- beta-MoSi<sub>2</sub>, under uniaxial strain of -1.5% in the [0001] direction: GGA-PBEsol energy relative to the unstrained cell 3.666 meV/atom, uniaxial stress, positive in tension -5.963 GPa
- zircon-type VLuO<sub>4</sub>, under uniaxial strain of +0.5% in the [110] direction: r²SCAN energy relative to the unstrained cell 0.043 meV/atom, uniaxial stress, positive in tension 0.359 GPa
- Cu<sub>2</sub>Au<sub>3</sub> (P-3m1), under uniaxial strain of +2.4% in the [11-20] direction: BEEF-vdW (remark: doubtful) energy relative to the unstrained cell 0.207 meV/atom
- Ti<sub>5</sub>C<sub>2</sub>N<sub>3</sub> (Immm), ε<sub>biax</sub> = +3% in the (001) plane, all other strains zero: SevenNet-0 (machine-learned potential) energy relative to the unstrained cell 34.00 meV/atom, mean in-plane stress, positive in tension 17.12 GPa
- LiAgBa<sub>2</sub>Te<sub>2</sub>F<sub>2</sub> (P-4m2), [001], [100] shear strain component = +4.5%: SevenNet-l3i5 (machine-learned potential) energy relative to the unstrained cell 3.000 meV/atom, shear stress 0.834 GPa
- PtHf<sub>2</sub>Ge (P2<sub>1</sub>/m), +0.5% equibiaxial strain in (001): PET-OMat-S (machine-learned potential) energy relative to the unstrained cell 0.089 meV/atom, mean in-plane stress, positive in tension 0.465 GPa
- CoTi<sub>3</sub>Hf<sub>3</sub>SeS (P-6), -1.6% equibiaxial strain in (0001): GGA-PBEsol (remark: doubtful) energy relative to the unstrained cell 6.250 meV/atom
- AlGaScN<sub>3</sub> (P3m1), [0001], [11-20] shear strain component = +5.4%: MACE-MPA-0+D3(BJ) (machine-learned potential) energy relative to the unstrained cell 9.422 meV/atom, shear stress 5.759 GPa
- K<sub>2</sub>Cs<sub>4</sub>SbP (P-6m2), under uniaxial strain of +1% in the [0001] direction: GGA-PBEsol energy relative to the unstrained cell 0.254 meV/atom, uniaxial stress, positive in tension 0.193 GPa
- AlCo<sub>4</sub>Ti<sub>5</sub> (P4/mmm), -2% equibiaxial strain in (110): EAM (force field) (remark: doubtful: it relaxed to a cell whose proportions differ from the given one's by over 8%) energy relative to the unstrained cell 6.684 meV/atom, mean in-plane stress, positive in tension -3.758 GPa
- 21R-SiC (R3m), [1-100], [0001] shear strain component = +2.25%: MEAM (force field) energy relative to the unstrained cell 1.854 meV/atom, shear stress 2.561 GPa
- Cd<sub>2</sub>Au<sub>2</sub>ScY (P4/mmm), ε<sub>biax</sub> = +3% in the (110) plane, all other strains zero: SevenNet-0 (machine-learned potential) energy relative to the unstrained cell 20.07 meV/atom, mean in-plane stress, positive in tension 4.521 GPa